Computed values

CaGa<sub>3</sub>Al<sub>4</sub> (P4/mmm) was studied in PET-OMat-S (machine-learned potential), where its wavenumber of the lowest-lying optical phonon at the Brillouin zone centre (negative if imaginary) equals 49.07 cm^-1.
Within PBEsol, Pt<sub>8</sub>NiAg (P2/m) is found to have a mixing energy relative to Pt<sub>4</sub>Ni and Pt<sub>4</sub>Ag in the R-3m structure of 27.21 meV per atom, a VRH Poisson's ratio of 0.370, a longitudinal wave velocity of the polycrystalline aggregate of 4.289 km/s, a polycrystalline transverse sound velocity of 1.946 km/s and a Debye temperature (elastic) of 266.2 K.
Within r²SCAN, PtAl<sub>3</sub> (P2<sub>1</sub>/m) is found to have a density ρ of 7.407 g/cc, a nearest-neighbor distance averaged over all atoms of 2.612 Å, a lattice parameter a of 5.332 Å, a b-axis length of 2.952 Å, a length of lattice vector c of 8.122 Å and a conventional unit cell angle β of 104.5 °.
SbSO (I4/mmm) (-2% [110] uniaxial strain) was studied in r²SCAN (remark: without LO-TO splitting), where its highest Γ-point phonon frequency equals 522 cm^-1.
Within optB86b-vdW, La<sub>2</sub>Rh<sub>4</sub>NiPdB<sub>2</sub> (I4/mmm) (-3% [001] uniaxial strain) is found to have a DOS within ~0.2 eV of E<sub>F</sub> of 0.147 states/eV per atom.
Within vdW-DF3-opt2, SnGe2SiO8 (P2/m) is found to have an average electron effective mass of 0.24 m₀.
BaSn2O3 (C2/c) was studied in PET-OMat-S (machine-learned potential), where its wavenumber of the lowest-lying optical phonon at the Brillouin zone centre (negative if imaginary) equals 27.02 cm^-1.
Within PET-OMat-S (machine-learned potential), WIrRh<sub>2</sub> (Cmcm) is found to have a formation enthalpy of -0.33 eV per atom.
ScZr2HgN (P4/mmm) was studied in rev-vdW-DF2, where its volume equals 17.7 Å^3/atom.
Within r²SCAN+SOC, Au<sub>2</sub>LiZn<sub>4</sub> (R-3m) is found to have a formation enthalpy of -0.31 eV per atom.
Within PBEsol+DMFT, SrRhGa (P4/nmm) ((001) biaxial strain, ε = -0.75%) is found to have a computed bandgap energy of 0.00 eV.
Within LDA, CaCuO2 (P4/mmm) (+1.5% uniaxial strain along [110], other dimensions held) is found to have a DOS within ~0.2 eV of E<sub>F</sub> of 0.176 states/eV per atom, a mean magnitude of the group velocity on the Fermi surface of 6.657 10⁵ m/s, an E<sub>strained</sub> − E<sub>unstrained</sub> of 2.777 meV per atom and a σ (uniaxial, tension positive) of 5.732 GPa.
AgHg<sub>2</sub>GaTe<sub>4</sub> (I-42m) ((001) biaxial strain, ε = -1.2%) was studied in HSEsol, where its computed lowest direct band-gap energy E<sub>dir</sub> equals 0.587 eV, its E<sub>strained</sub> − E<sub>unstrained</sub> equals 1.452 meV per atom and its avg. in-plane stress (+ = tension) equals -0.613 GPa.
GaAl<sub>5</sub>As<sub>5</sub>Sb (P3m1) was studied in r²SCAN, where its formation enthalpy equals -0.52 eV per atom.
Within PBEsol, Mg4PdAg (P4/mmm) is found to have a DOS within ~0.2 eV of E<sub>F</sub> of 0.344 states/eV per atom, an isotropically averaged Drude plasma energy of 7.290 eV, an intraband plasma frequency ω<sub>p</sub> (E ∥ ab) of 7.359 eV, an unscreened plasma frequency along c of 7.150 eV, an orientationally averaged ρλ figure of merit of 10.09 10⁻¹⁶ Ω m² and a resistivity–mean free path product in the basal plane of 9.686 10⁻¹⁶ Ω m².
Sn2SiS2Se4 (P3m1) (on the lattice of Sn2GeS2Se4) was studied in PET-OMAD-S+D3(BJ) (machine-learned potential) (remark: doubtful: it relaxed to a cell whose proportions differ from the given one's by over 8%; without LO-TO splitting), where its highest Γ-point phonon frequency equals 428 cm^-1.
Cs<sub>3</sub>H<sub>2</sub>F (Immm) ((001) biaxial strain, ε = -0.75%) was studied in PBEsol, where its static ε<sub>r</sub> equals 10.0.
Al5P2As2Sb (I-4m2) was studied in PBEsol, where its compression modulus equals 73 GPa.
TaPd (P4/nmm) (-3% biaxial strain in the (001) plane) was studied in r²SCAN, where its volume equals 16.1 Å^3/atom.
BaCdPt2Al (I-4m2) was studied in OFR2, where its formation enthalpy equals -0.70 eV per atom.
Al4SiC4 (P63mc) (+2.25% uniaxial strain along [11-20]) was studied in PBEsol, where its static ε<sub>r</sub> equals 16.2.
Cs<sub>2</sub>KTlF<sub>4</sub> (Cm) was studied in PET-MAD-S 1.6 (machine-learned potential), where its polycrystalline transverse sound velocity equals 1.151 km/s and its Debye temperature (elastic) equals 132.4 K.
Within PBEsol, FeRu<sub>3</sub>Al<sub>4</sub> (P4/mmm) is found to have a formation enthalpy of -0.56 eV per atom.
Within HSE06, cesium hexafluoroplatinate(IV) (Fm-3m) is found to have a volume of 21.4 Å^3/atom.